Sc2TaRu3 (P4/mmm) was studied in r2SCAN, where its Sc 3d electron count per atom (filled states) equals 1.8, its Sc 3d-band center vs. EF (occupied states) equals -1.98 eV, its Ta 5d electron count per atom (filled states) equals 3.7, its Ta 5d-band center vs. EF (occupied states) equals -3.21 eV, its Ru 4d electron count per atom (filled states) equals 7.4 and its Ru 4d-band center vs. EF (occupied states) equals -2.28 eV.
Within r2SCAN, Na3Mn2PuSe6 (C2/m) is found to have a Mn 3d electron count per atom (filled states) of 5.3, a Mn 3d-band center vs. EF (occupied states) of -3.28 eV, a Pu 6d electron count per atom (filled states) of 2.4, a Pu 5f electron count per atom (filled states) of 5.1, a Pu 5f-band center vs. EF (occupied states) of -1.47 eV and a Se 4p electron count per atom (filled states) of 4.8.
Within r²SCAN+rVV10, Cs3Sc2NpTe6 (C2/m) is found to have a Cs 5p electron count per atom (filled states) of 6.0, a DOS-weighted average of E − E_VBM over occupied Cs 5p states of -9.35 eV, a Sc 3d electron count per atom (filled states) of 1.6, a DOS-weighted average of E − E_VBM over occupied Sc 3d states of -2.20 eV, a Np 6d electron count per atom (filled states) of 2.0 and a Np 5f electron count per atom (filled states) of 4.2.
Within r2SCAN, La2Sb2O7 (P1) is found to have a La 5d electron count per atom (filled states) of 1.1, a DOS-weighted average of E − E_VBM over occupied La 5d states of -3.02 eV, a La 4f electron count per atom (filled states) of 0.2, a DOS-weighted average of E − E_VBM over occupied La 4f states of -2.01 eV, a Sb 5s electron count per atom (filled states) of 1.1 and a DOS-weighted average of E − E_VBM over occupied Sb 5s states of -7.06 eV.
Sc3VRu4 (P4/mmm) was studied in r2SCAN, where its Sc 3d electron count per atom (filled states) equals 1.8, its Sc 3d-band center vs. EF (occupied states) equals -1.95 eV, its V 3d electron count per atom (filled states) equals 3.7, its V 3d-band center vs. EF (occupied states) equals -2.50 eV, its Ru 4d electron count per atom (filled states) equals 7.5 and its Ru 4d-band center vs. EF (occupied states) equals -2.13 eV.
MnNi6Ga5 (Cmmm) was studied in r2SCAN, where its Ga 4p electron count per atom (filled states) equals 2.5 and its Ga 4p-band center vs. EF (occupied states) equals -4.57 eV.
Rb2Y4Cu4S9 (C2/m) was studied in r2SCAN, where its Rb 4p electron count per atom (filled states) equals 6.0, its DOS-weighted average of E − E_VBM over occupied Rb 4p states equals -10.84 eV, its Y 4d electron count per atom (filled states) equals 1.9, its Cu 3d electron count per atom (filled states) equals 9.7, its DOS-weighted average of E − E_VBM over occupied Cu 3d states equals -1.84 eV and its S 3p electron count per atom (filled states) equals 4.9.
Within r²SCAN+rVV10, Tl3PbI5 (P212121) is found to have an I 5p electron count per atom (filled states) of 5.2 and a DOS-weighted average of E − E_VBM over occupied I 5p states of -1.32 eV.
(H3O)Cl·H2O (P21/c) was studied in r²SCAN+rVV10, where its O 2p electron count per atom (filled states) equals 5.0, its DOS-weighted average of E − E_VBM over occupied O 2p states equals -4.82 eV, its H 1s electron count per atom (filled states) equals 0.4, its DOS-weighted average of E − E_VBM over occupied H 1s states equals -7.43 eV, its Cl 3p electron count per atom (filled states) equals 5.6 and its DOS-weighted average of E − E_VBM over occupied Cl 3p states equals -0.64 eV.
Within r²SCAN+rVV10, Rb2BiCuBr6 (Fm-3m) is found to have a Rb 4p electron count per atom (filled states) of 6.0, a DOS-weighted average of E − E_VBM over occupied Rb 4p states of -11.28 eV, a Bi 6s electron count per atom (filled states) of 2.0, a DOS-weighted average of E − E_VBM over occupied Bi 6s states of -10.84 eV, a Bi 6p electron count per atom (filled states) of 2.1 and a Cu 3d electron count per atom (filled states) of 9.8.
Within r²SCAN+rVV10, CaLaCuTeSe2 (Cmcm) is found to have a La 5d electron count per atom (filled states) of 1.9, a La 4f electron count per atom (filled states) of 0.2, a DOS-weighted average of E − E_VBM over occupied La 4f states of -1.52 eV, a Cu 3d electron count per atom (filled states) of 9.8, a DOS-weighted average of E − E_VBM over occupied Cu 3d states of -2.07 eV and a Te 5s electron count per atom (filled states) of 1.8.
Within r2SCAN, FeNi9Al2 (P4/mmm) is found to have a Fe 3d electron count per atom (filled states) of 6.6, a Fe 3d-band center vs. EF (occupied states) of -3.66 eV, a Ni 3d electron count per atom (filled states) of 8.8, a Ni 3d-band center vs. EF (occupied states) of -2.20 eV, an Al 3p electron count per atom (filled states) of 2.5 and an Al 3p-band center vs. EF (occupied states) of -4.37 eV.
Within r2SCAN, orthorhombic perovskite EuNbO3 is found to have an O 2p electron count per atom (filled states) of 4.9 and an O 2p-band center vs. EF (occupied states) of -6.28 eV.
Sr2Au4Sn3Sb (P-4m2) was studied in r2SCAN, where its Au 5d electron count per atom (filled states) equals 9.7, its Au 5d-band center vs. EF (occupied states) equals -4.98 eV, its Sn 5s electron count per atom (filled states) equals 1.7, its Sn 5s-band center vs. EF (occupied states) equals -7.41 eV, its Sn 5p electron count per atom (filled states) equals 3.2 and its Sn 5p-band center vs. EF (occupied states) equals -3.00 eV.
Within r2SCAN, SrPdAuSn2 (P4/nmm) is found to have a Sn 5p electron count per atom (filled states) of 3.0 and a Sn 5p-band center vs. EF (occupied states) of -2.80 eV.
Ba3AmTa2O9 (P-3m1) was studied in r2SCAN, where its Ba 5p electron count per atom (filled states) equals 5.9, its Ba 5p-band center vs. EF (occupied states) equals -14.58 eV, its Am 6d electron count per atom (filled states) equals 1.1, its Am 6d-band center vs. EF (occupied states) equals -5.91 eV, its Am 5f electron count per atom (filled states) equals 6.7 and its Am 5f-band center vs. EF (occupied states) equals -0.33 eV.
Within r²SCAN+rVV10, ZnPd(NH3)4(C2O4)2·4H2O (I222) is found to have a N 2p electron count per atom (filled states) of 4.3, a DOS-weighted average of E − E_VBM over occupied N 2p states of -5.63 eV, a H 1s electron count per atom (filled states) of 0.4, a DOS-weighted average of E − E_VBM over occupied H 1s states of -7.12 eV, a Zn 3d electron count per atom (filled states) of 10 and a DOS-weighted average of E − E_VBM over occupied Zn 3d states of -3.93 eV.
ScCoB2 (Pnma) was studied in r2SCAN, where its Sc 3d electron count per atom (filled states) equals 1.9, its Sc 3d-band center vs. EF (occupied states) equals -2.60 eV, its Co 3d electron count per atom (filled states) equals 7.8, its Co 3d-band center vs. EF (occupied states) equals -2.14 eV, its B 2p electron count per atom (filled states) equals 2.7 and its B 2p-band center vs. EF (occupied states) equals -4.24 eV.
technetium(III) bromide (Pmmn) was studied in r²SCAN+rVV10, where its Tc 4d electron count per atom (filled states) equals 5.7, its DOS-weighted average of E − E_VBM over occupied Tc 4d states equals -2.69 eV, its Br 4p electron count per atom (filled states) equals 5.2 and its DOS-weighted average of E − E_VBM over occupied Br 4p states equals -3.76 eV.
Within r²SCAN+rVV10, BaCa2Se3 (P-3m1) is found to have a Ba 5p electron count per atom (filled states) of 6.0, a DOS-weighted average of E − E_VBM over occupied Ba 5p states of -12.16 eV, a Se 4p electron count per atom (filled states) of 5.4 and a DOS-weighted average of E − E_VBM over occupied Se 4p states of -1.34 eV.
C20H14N2O (P-1) was studied in r²SCAN+rVV10, where its N 2p electron count per atom (filled states) equals 3.1 and its DOS-weighted average of E − E_VBM over occupied N 2p states equals -4.99 eV.
Within r2SCAN, Si3As4 (P-43m) is found to have a Si 3p electron count per atom (filled states) of 2.5, an As 4s electron count per atom (filled states) of 1.6, a DOS-weighted average of E − E_VBM over occupied As 4s states of -10.61 eV, an As 4p electron count per atom (filled states) of 3.5 and a DOS-weighted average of E − E_VBM over occupied As 4p states of -3.29 eV.
Within r²SCAN+rVV10, Na2In2Se3S (C2) is found to have an In 5s electron count per atom (filled states) of 1.0, a DOS-weighted average of E − E_VBM over occupied In 5s states of -5.71 eV, an In 5p electron count per atom (filled states) of 1.6, a Se 4p electron count per atom (filled states) of 4.8, a DOS-weighted average of E − E_VBM over occupied Se 4p states of -1.48 eV and a S 3p electron count per atom (filled states) of 4.9.
Within r2SCAN, LaPt2Ga2 (I4/mmm) is found to have a Ga 4s electron count per atom (filled states) of 1.1, a Ga 4s-band center vs. EF (occupied states) of -7.18 eV, a Ga 4p electron count per atom (filled states) of 2.2 and a Ga 4p-band center vs. EF (occupied states) of -3.26 eV.
WRh6Sn (P4/mmm) was studied in r2SCAN, where its Sn 5p electron count per atom (filled states) equals 2.5 and its Sn 5p-band center vs. EF (occupied states) equals -4.35 eV.
Sr3In4Ga2 (C2/m) was studied in r2SCAN, where its Ga 4p electron count per atom (filled states) equals 2.5 and its Ga 4p-band center vs. EF (occupied states) equals -2.54 eV.
AgHg2O2(NO3) (Pnma) was studied in r²SCAN+rVV10, where its Ag 4d electron count per atom (filled states) equals 9.9, its DOS-weighted average of E − E_VBM over occupied Ag 4d states equals -1.99 eV, its Hg 5d electron count per atom (filled states) equals 9.7, its DOS-weighted average of E − E_VBM over occupied Hg 5d states equals -6.11 eV, its N 2p electron count per atom (filled states) equals 1.8 and its DOS-weighted average of E − E_VBM over occupied N 2p states equals -9.13 eV.
Zr2Fe12As7 (Pm) was studied in r2SCAN, where its Zr 4d electron count per atom (filled states) equals 3.3, its Zr 4d-band center vs. EF (occupied states) equals -3.08 eV, its Fe 3d electron count per atom (filled states) equals 6.7, its Fe 3d-band center vs. EF (occupied states) equals -3.06 eV, its As 4s electron count per atom (filled states) equals 1.6 and its As 4s-band center vs. EF (occupied states) equals -12.84 eV.
Within r2SCAN, RhRuF6 (R-3) is found to have a Rh 4d electron count per atom (filled states) of 7.1, a DOS-weighted average of E − E_VBM over occupied Rh 4d states of -2.58 eV, a Ru 4d electron count per atom (filled states) of 6.0, a DOS-weighted average of E − E_VBM over occupied Ru 4d states of -2.50 eV, a F 2p electron count per atom (filled states) of 5.5 and a DOS-weighted average of E − E_VBM over occupied F 2p states of -5.67 eV.
Within r2SCAN, Na3U2NpS6 (C2/m) is found to have a U 6d electron count per atom (filled states) of 2.1, a U 5f electron count per atom (filled states) of 3.1, a U 5f-band center vs. EF (occupied states) of -0.79 eV, a Np 6d electron count per atom (filled states) of 2.0, a Np 5f electron count per atom (filled states) of 4.1 and a Np 5f-band center vs. EF (occupied states) of -1.49 eV.
BaCu2CoSe4 (Ama2) was studied in r2SCAN, where its Ba 5p electron count per atom (filled states) equals 6.0, its Ba 5p-band center vs. EF (occupied states) equals -12.88 eV, its Cu 3d electron count per atom (filled states) equals 9.6, its Cu 3d-band center vs. EF (occupied states) equals -2.57 eV, its Co 3d electron count per atom (filled states) equals 7.5 and its Co 3d-band center vs. EF (occupied states) equals -2.50 eV.
Within r2SCAN, AuSn3 (I-42m) is found to have an Au 5d electron count per atom (filled states) of 9.6, an Au 5d-band center vs. EF (occupied states) of -5.16 eV, a Sn 5s electron count per atom (filled states) of 1.7, a Sn 5s-band center vs. EF (occupied states) of -6.72 eV, a Sn 5p electron count per atom (filled states) of 2.4 and a Sn 5p-band center vs. EF (occupied states) of -3.41 eV.